Calculated properties

Formula	Space group	Case	Theory	Remark	Result	measured
Y3Cu4Si2	C2/m	(001) surface, thickness t = 7.7 Å	HISS	-	calculated electronic band gap 0.0 eV	-
Ga7CoN8	P4/mmm	far configuration	HSE	doubtful: a hybrid seldom loses a moment, so this one has probably kept a false state from its start	calculated widest DOS gap near the Fermi level EF 1.053 eV; calculated E_LUMO − E_HOMO 1.053 eV; total magnetic moment per cell 0.000 μB; max. atomic spin moment ms 0.004 μB	-
Si2GeSn	Imm2	neutral Si monovacancy (V_Si) (next to 1 Ge, 1 Si and 2 Sn), 32-atom host supercell	DFT-LDA	-	density of states within about 0.4 eV of the Fermi energy 0.174 states/eV per atom	-
Mo2C (molybdenum hemicarbide)	P-31m	-	r²SCAN	-	enthalpy of formation -0.2 eV/atom	Mo2C (hexagonal, P63/mmc): formation enthalpy -11 kcal/mol
ZrPdAs	P31m	Nb atom occupying a Zr lattice site (Nb_Zr), substituted fraction x = 1/9	r²SCAN	-	unit cell dimension a 6.702 angstrom; unit-cell edge length c 3.974 angstrom; doped-site bond distance d_avg, averaged over the 11 nearest neighbours 2.948 angstrom; atomic volume change ΔΩ/Ω0 -0.801 %	-
Y4SeS2	R-3m	-	PET-OMat-S (machine-learned potential)	-	V/N 24 Å³ per atom	-
La2GaAl5	Amm2	Pb substituting for Ga, 1 in 4	r2SCAN+SOC	-	density of states within about 0.4 eV of the Fermi energy 0.297 states/eV per atom	-
ScI3	R-3	sheet, 2 layers	vdW-DF2	-	calculated smallest direct gap 2.228 eV	-
SrAg4In8	C2/m	neutral Ag-on-In antisite defect (Ag_In) (10-fold site), 26-atom host supercell	r²SCAN	-	mean outward NN displacement Δr around the defect -0.070 angstrom; maximum displacement of a host atom from its unrelaxed position 0.149 angstrom	-
Ti6FeCo3Zn2	I4mm	-	PET-OMat-S (machine-learned potential)	-	V/N 14 Å³ per atom	-
Ta4WRu	-	(110) film, ~9 Å thick, outermost Ru replaced by Os	HSE12s	-	density of states within about 0.2 eV of the Fermi energy 0.537 states/eV per atom	-
Al4PAsSb2	P3m1	(11-20) surface, 8.3 Å film	r²SCAN	-	surface energy γ 0.6 J m-2	-